First-principles data

Q: What does HSE06 give for Si diffusion at the SiO₂/Si(001) interface via the O–Si⁴⁺–O path (model A, hop around site 29, ∠Si–O–Si = 148° and 165°)?
A: The formation energy relative to the atom in crystalline Si is 3.35 eV and the energy change in the hop is 1.43 eV.

Task: estimate the PET-MAD (a learned potential, repeats: 2x2x1) result for C hopping along Si⁴⁺-O-Si⁴⁺ in amorphous SiO2, model C (across 42: Si-O-Si 155°).
Answer: formation energy relative to the atom in crystalline Si 3.47 eV and migration barrier 1.18 eV